Computed values

We ran r2SCAN+rVV10 on the (11-20) surface of Pd2In3 [P-3m1] and found that its vacuum work function is 4.5 eV.
When a (1 2 3)-oriented Mn5Co6Si surface [Immm, orthorhombic] is calculated with DFT (r2SCAN), the vacuum work function is 4.5 eV.
When a (0 0 1)-oriented WRh surface [Pmma, orthorhombic] is calculated with DFT (PBEsol), the vacuum work function is 5.0 eV.
When a (1 1 0)-oriented MnPt8 surface [I4/mmm, tetragonal] is calculated with DFT (r2SCAN), the vacuum work function is 5.5 eV.
When a (3 1 0)-oriented Y5SnTe4 surface [I4/m, tetragonal] is calculated with DFT (r2SCAN), the vacuum work function is 3.2 eV.
We ran DFT (r2SCAN) on a (10-10)-oriented LiAg6F12 surface [R-3, rhombohedral] and found that its vacuum work function is 6.8 eV.
When a (0 2 3)-oriented Ti4ZnN2 surface [Cmcm, orthorhombic] is calculated with DFT (r2SCAN), the vacuum work function is 3.6 eV.
We ran DFT (r2SCAN) on the (211) surface of Mn8Ir [I4/mmm] and found that its vacuum work function is 4.0 eV.
When a (10-10)-oriented Hf3GaC2 surface [P63/mmc, hexagonal] is calculated with DFT (r2SCAN), the vacuum work function is 3.6 eV.
We ran DFT (r2SCAN) on a (1 1 2)-oriented ScNiIrSi3 surface [I4/mmm, tetragonal] (non-spin-polarized) and found that its vacuum work function is 4.2 eV.
When a (0 1 0)-oriented Co2GeAs surface [P21/c, monoclinic] (non-spin-polarized) is calculated with DFT (r2SCAN), the vacuum work function is 4.8 eV.
When a (1 1 0)-oriented Ba10Bi4O3 surface [I4/mmm, tetragonal] is calculated with DFT (r2SCAN), the vacuum work function is 2.2 eV.
When a (1 1 0)-oriented Ta4W surface [I4/m, tetragonal] is calculated with r2SCAN+rVV10, the vacuum work function is 4.0 eV.
When a (01-15)-oriented Ti3Al2 surface [R-3m, rhombohedral] is calculated with DFT (r2SCAN), the vacuum work function is 4.4 eV.
When the (131) surface of Fe5Pt [Cmmm] is calculated with DFT (r2SCAN), the vacuum work function is 4.8 eV.
We ran DFT (r2SCAN) on a (10-12)-oriented V2PtC surface [P63/mmc, hexagonal] and found that its vacuum work function is 4.0 eV.
When a (2 2 1)-oriented CsCl-type ScAu surface is calculated with r2SCAN+rVV10, the vacuum work function is 3.5 eV.
We ran DFT (r2SCAN) on a (1 0 -1)-oriented Sc6Se5S surface [C2/m, monoclinic] and found that its vacuum work function is 2.9 eV.
When the (10-10) surface of Zr5Sn3Si [P63/mcm] is calculated with r2SCAN+rVV10, the vacuum work function is 4.4 eV.
We ran DFT (r2SCAN) on a (1 2 1)-oriented orthorhombic Fe3B surface and found that its vacuum work function is 4.5 eV.
We ran DFT (r2SCAN) on a (0 0 1)-oriented VCo4Ga3 surface [I4/mmm, tetragonal] and found that its vacuum work function is 4.3 eV.
We ran r2SCAN+rVV10 on a (1 1 1)-oriented LiRuIn2 surface [Fm-3m, cubic] and found that its vacuum work function is 3.6 eV.
We ran DFT (r2SCAN) on a (1 0 -1)-oriented Ti5VC6 surface [C2/m, monoclinic] and found that its vacuum work function is 4.3 eV.
When the (11-23) surface of NiAs-type TiSb [P63/mmc] is calculated with r2SCAN+rVV10, the vacuum work function is 4.4 eV.